DFT results

unsupported (100) nanosheet comprising 6 cationic layers of orthorhombic Pca21-HfO₂, polar axis c, 1×2 cell, bare, doped with 1 N for O and 1 F for O per 51 Å² cell, dopants in the middle layers / r2SCAN+rVV10 (remark: not checked against measurements; the doped film is only metastable) / shortest distance from F to N: 2.54 Å / mean change in the bond vectors far from the dopants: 0.02 Å
unsupported (011) nanosheet comprising 8 cationic layers of orthorhombic Pca21-Hf₀.₅Zr₀.₅O₂, spontaneous polarization along c, Hf/Zr/Hf/Zr plane sequence, top and bottom surfaces each with 3 HCl added per 37 Å² / one-shot HSE06 on r2SCAN+rVV10 orbitals and geometries (remark: this method missed its lab check; it may have no barrier to the lower form; some molecules are loosely bound and turn easily; sensitive to the arrangement of H; only metastable; the k-mesh can miss a band edge) / ionisation energy (from the bulk band edge, polarization's negative face): 9.20 eV
bare Ta(110), Cl atom (in Cl3Hf; bonded to Hf) of the adsorbed product of the step HfCl4 → HfCl3* + Cl*, coverage 0.81 per nm² / r2SCAN on r2SCAN+rVV10 geometries (remark: the product may have lower forms; a charge-transfer final state, so the main line may lie higher) / Bader charge of Cl (with the core hole, counting its charge): 0.00 e / adsorbate's gain of Bader electrons with the core hole (which overstates the charge transfer): 0.84
clean Si₀.₅Ge₀.₅(001)-2×1, band of the bend of SiH bonded to two Ge and Si (mixed with the twist of SiH2 bonded to C and Si; 3 modes per cell) at the reacting site after the step SiH3CH3(g) → SiH2CH3* + H* (at the two atoms of one dimer (bare Si and bare Si)), supercell cross-section 2.5 nm² / PBEsol (remark: the product may have lower forms) / harmonic wavenumber (intensity-weighted mean): 576 cm-1
overlayer of O adatoms on the Al/Cu-terminated θ-phase CuAl₂(101) surface, cell cross-section 1.41 nm^2 / optB88-vdW//rev-vdW-DF2 (remark: not checked against measurements) / mean formation energy per adsorbate (0.7 per nm², against O2(g)): -4.27 eV
amorphous In-Ga-Zn oxide (In:Ga:Zn = 5:1:6), O atom (bonded to 2 In and 1 Zn; to 2 In and 2 Zn without the defect; 2.23 Å from the defect) at an O vacancy holding two H (charge +2; as one H on metal and a hydroxyl; the missing O was bonded to 1 In and 2 Zn; nearest metals Zn at 1.9 Å, Zn at 2.0 Å, In at 2.2 Å, Zn at 2.7 Å and Zn at 3.1 Å) / HSE06 on r2SCAN geometries (remark: such values missed their lab check; a learned potential made the glass; the sign means little, as η is near 1) / quadrupole coupling C_Q of ¹⁷O: 4.43 MHz
gaseous Co(CO)2(NO)(PMe3), name: dicarbonyl(nitrosyl)(trimethylphosphine)cobalt / ωB97M-V without VV10//ωB97X-D3(BJ) (remark: spin-contaminated) / dipole moment: 4.81 D
bare CoSi2(111), ending in a Si-Co-Si trilayer, ordered monolayer of the carboxylic acid C19H38O2 (R-COOH → RCOO* + ½ H2, R = octadecyl), 5.47 molecules per nm², 2 per cell / r2SCAN+rVV10 on rev-vdW-DF2 geometries (remark: not checked against measurements) / reaction energy per molecule (from the uncoated surface and the gas, negative if favourable): -1.64 eV / work function of the uncoated surface: 5.33 eV
wurtzite GaN, ruthenium in an interstitial position, in the q = 0 charge state / r²SCAN (remark: the ground state's spin is unsure) / Bader charge of N (one atom 4.1 Å from the defect's centre): -1.61 e
bare Re(0001), ordered monolayer of the amine C8H19N (R-NH2 → RNH2*, R = octyl) / BEEF-vdW on rev-vdW-DF2 geometries (remark: this kind of calculation missed its lab check) / packing density with the lowest energy per molecule (out of 3.81, 4.36 and 5.08): 3.81 molecules/nm²
atomic Cl adsorbed on Ru/Si-terminated CsCl-type RuSi(110) precovered with 3.1 PF3 per nm², cell cross-section 0.97 nm^2 / rev-vdW-DF2 / shortest bond from adsorbate Cl to surface Si: 2.34 Å / shortest bond from adsorbate Cl to surface Ru: 2.58 Å
amorphous Zr2Al2O7, reaction Zr-O + H2 → Zr-H + H-O of one molecule with one Zr-O bond, at one 2.12 Å bond picked for a low transition state, with the attacked Zr bonded to 6 O, and the leaving O to 2 Al and 1 Zr at angles of 108° and 130° to the bond, at the transition state / r2SCAN+rVV10 (remark: a learned potential made the glass; the attacked bond doesn't fully break) / distance from the attacked Zr to the leaving O: 2.27 Å / distance from the attacked Zr to the molecule's attacking H: 2.25 Å / distance from the molecule's attacking H to the transferred H: 1.18 Å / distance from the leaving O to the transferred H: 1.11 Å
clean Mo(110), band of the skeletal bend at CH bonded to two C and three Mo (the 5th highest in wavenumber of 5 such; one mode per cell) at the reacting site after the step Pt(MeCp)Me3 → Pt(MeCp)Me2* + Me*, supercell cross-section 1.1 nm² / PBEsol (remark: such values missed their lab check in r2SCAN+rVV10; other bonds also changed, which the equation doesn't show; the product may have lower forms) / harmonic wavenumber: 308 cm-1
amorphous InGaZnO4, O atom (neighbours Ga at 1.92 Å (which has 4 O), In at 2.12 Å (5 O), Zn at 2.19 Å (4 O), In at 2.29 Å (4 O); 2.54 Å from the defect) at an O vacancy holding one H (charge -1; as H on metal; the missing O was bonded to 3 In and 1 Zn; nearest metals In at 1.7 Å, Zn at 1.7 Å, In at 2.1 Å, In at 2.5 Å and Ga at 3.6 Å) / LAK on r2SCAN geometries (remark: such values missed their lab check; a learned potential made the glass; it may ionize in a larger cell; metals trap two of the electrons, and in HSE06 such forms are almost never as stable as charge +1) / quadrupole coupling C_Q of ¹⁷O: 2.79 MHz / field-gradient asymmetry η: 0.59
CH₃CH₂CH₃(a) → CH₃CH₂CH₂(a) + H(a) on the Si-terminated (110) face of Mo₅Si₃ / rev-vdW-DF2 (remark: this method missed its lab check) / activation barrier from the adsorbed reactant: 1.02 eV / energy of the transition state relative to the gas-phase reactant: 0.69 eV
zinc-blende GaAs, defect pair of an arsenic vacancy and substitutional selenium on the arsenic site, total magnetization (μB): 0 for q = 0, 1 for q = -1 / HSE06 (remark: one charge is never the lowest (negative U); the same atoms are lower as another defect; it has rearranged away from the named sites) / mass-weighted displacement ΔQ between the charge states (0/-1): 16.59 amu^½ Å / largest displacement of an atom between the charge states (0/-1): 1.62 Å
B impurity at the Sigma 11 (113) symmetric tilt boundary about [11̄0] in fcc Au, areal solute density 1/0.71 nm⁻² / PBEsol (remark: the same calculation in r2SCAN missed its lab check) / segregation energy from an interstitial site in bulk Au (negative if bound) (most stable site): -0.55 eV
orthorhombic PbZrO₃, substitutional tantalum on the zirconium site, chemical potentials referenced to the elemental phases / rev-vdW-DF2 with HSE06 band edges (remark: not checked against measurements) / formation energy with Fermi level in mid gap: 0.78 eV / most stable charge with Fermi level in mid gap: 1 e
ceria (CeO2) (Fm-3m), Se on O's site, in the growth that favours it most, with chemical potentials relative to the elements of 0 eV for Se and -2.57 eV for O / r2SCAN with HSE06 band edges (remark: an unsure finite-size correction; not checked against measurements) / formation energy with Fermi level at valence band top (charge +6): -8.32 eV / formation energy with Fermi level at valence band top (charge +5): -5.70 eV
amorphous In-Ga-O with In:Ga = 2:1, O atom (bonded to 1 In and 2 Ga; 2.69 Å from the defect) at interstitial H (charge +1; as a hydroxyl; nearest metals Ga at 2.4 Å, Ga at 2.4 Å, Ga at 2.4 Å, In at 2.8 Å and In at 2.9 Å) / HSE06 on r2SCAN geometries (remark: such values missed their lab check; a learned potential made the glass) / quadrupole coupling C_Q of ¹⁷O: 4.71 MHz
Ge–O bond cleavage in GeH(SiH₃)₂-OH (a cluster model of SiGe) by HF₂⁻ in aqueous solution, associative attack at 1 molar etchant, with 3 more water molecules included explicitly / ωB97M-V/C-PCM//B3LYP-D4 (remark: this method missed its lab check; the change with temperature is unreliable) / log10 of the Eyring rate per bond in s⁻¹ (80 °C, 1 mol/L of etchant): 3.9
α-cristobalite SiO2(101) with 4.9 single silanols per nm², band of the O-H stretch of OH bonded to Hf (the 3rd highest in wavenumber of 3 such; one mode per cell) at the reacting site before the step Hf-O-H* + Hf(NMe2)4 → Hf-O-Hf(NMe2)3* + HNMe2 (earlier: HfCl4 binds at O-H and loses Cl as HCl, then H2O replaces the grafted group's Cl with OH, releasing HCl (three times)), 1.6 nm² cell / rev-vdW-DF2 / mean length of the stretching bonds: 0.973 Å
fluorinated anatase TiO₂(101) bearing F at 5.2 terminal and 5.2 bridging sites per nm², O atom (in Cl2MoO2; bonded to Mo) of reacted MoO2Cl2 (turned into Cl2FMoO2 (with F from the slab, on F and Ti)), at a coverage of 0.86/nm² / HSE06 ΔSCF on r2SCAN+rVV10 geometries (remark: not checked against measurements; other products may be lower) / core-level O 1s binding-energy shift (relative to O bonded to Mo in gaseous MoO2Cl2): 0.39 eV
Ta-N bond cleavage of TaO(OH)₂-NHTaO(OH)₂ by aqueous HO₂⁻ with retention of its O-O bond, as a cluster model of the oxidised surface of a nitride of Ta, with 3 extra explicit water molecules and 1 M etchant, route where the new group first attaches to the metal / r2SCAN-D4/SMD//B3LYP-D4 (remark: this method missed its lab check; in ωB97M-V/SMD it lies below a neighboring minimum, so is no barrier from that side; includes the metal's uptake of water; the metal may hold too few waters; forms with a further bridge, which can be much lower, were left out) / Gibbs energy of the third transition state relative to the separated reactants (H transfer, 25 °C): -197.6 kJ/mol